We ran PBE on cubic WNi₂Al [Fm3̄m] and found that its density of states within about 0.2 eV of the Fermi energy is 0.667 states/eV per atom.
When tetragonal PbSi₂ [I4̄m2] (on the lattice of SnSi2) is calculated with PBEsol (remark: doubtful), the density of states within about 0.2 eV of the Fermi energy is 0.067 states/eV per atom.
When trigonal Ta₃NbN₄ [P3m1] is calculated with r²SCAN, the density of states within about 0.2 eV of the Fermi energy is 0.193 states/eV per atom.
When rhombohedral SiC (silicon carbide) [R3̄m] is calculated with vdW-DF-C09, the density of states within about 0.2 eV of the Fermi energy is 0.314 states/eV per atom.
When monoclinic IrPtSi₂ [P2₁/m] is calculated with PBE, the density of states within about 0.2 eV of the Fermi energy is 0.129 states/eV per atom.
When BaSrFeBiO6 [F-43m] (at 6 GPa) is calculated with optB86b-vdW (remark: not the ground state; doubtful), the density of states within about 0.2 eV of the Fermi energy is 0.254 states/eV per atom and the spin polarization near the Fermi level is -81.70 %.
We ran r²SCAN on orthorhombic FePd₂Pt [Pmmm] and found that its density of states within about 0.2 eV of the Fermi energy is 0.737 states/eV per atom, its Fermi velocity averaged over the Fermi surface is 3.931 10⁵ m/s, its spin polarization near the Fermi level is -48.44 % and its largest single-site spin moment (m_max) is 3.370 Bohr magnetons.
We ran revPBE+SOC on hcp lanthanum (+3% biaxial strain in the (0001) plane) (remark: doubtful) and found that its density of states within about 0.2 eV of the Fermi energy is 1.749 states/eV per atom.